| crystal | space group | case | method | remark | ionization potential [eV] |
|---|---|---|---|---|---|
| ScClI2 | C2/m | sheet, 1 layer | BEEF-vdW | - | 6.63 |
| ScTiTaO$_{6}$ (1 0 0) surface | P4$_{2}$nm, #102 | 7.1 Å film | DFT (PBEsol) | - | 7.79 |
| Sn2Ge3S2Se3 | Cm | (010) surface, 7.9 Å film | HSE06 hybrid DFT | - | 4.98 |
| Rb$_{2}$HgGeSe$_{4}$ (1 0 0) surface | I-4, #82 | 3.9 Å film | N12-SX | - | 5.62 |
| CdInPSe (11-20) surface | R3m, #160 | 10.5 Å film | vdW-DF | - | 5.52 |
| InAl$_{2}$NAs$_{2}$ | - | (11-20)-oriented film, about 8 Å thick (on the ordered crystal's own axes), with P for the outermost As | DFT-LDA | - | 5.54 |
| MgPb2S3 | Immm | (100) surface, 7.9 Å film | DFT-LDA | - | 4.94 |
| Mo$_{5}$Se$_{8}$Te$_{2}$ | - | neutral tellurium antisite on the selenium site (site 4 of 8) in a sheet, 30-atom cell | r²SCAN+rVV10 | doubtful | 5.34 |
| CsHg$_{2}$GaSe$_{4}$ (0 0 1) surface | I222, #23 | 13.7 Å film | DFT (PBEsol) | - | 5.57 |
| HfS$_{2}$ | - | titanium on the hafnium site in a sheet, 25% Ti | sX-LDA | - | 6.70 |
| MgCuP (0 0 1) surface | P4/nmm, #129 | 6.1 Å film | DFT-LDA | - | 3.39 |
| IrF$_{4}$ (0 1 0) surface | Fdd2, #43 | 14.3 Å film | HSE06 hybrid DFT | - | 7.54 |